First-principles data

When V(N)-C(N) in c-boron nitride (charge +1, spin 1/2, about Cs symmetry, nucleus: B with 3 N at 1.48 to 1.49 Å, 2.92 Å from the atom with the most spin, mean of 2 alike) is calculated with r²SCAN on HSE06 geometries (remark: in a test radical the isotropic part was over 25% off the all-electron value), the ¹¹B Fermi contact term A_iso is 26.2 MHz and the ¹¹B anisotropic hyperfine constant b (A∥ = a + 2b) is 10.6 MHz.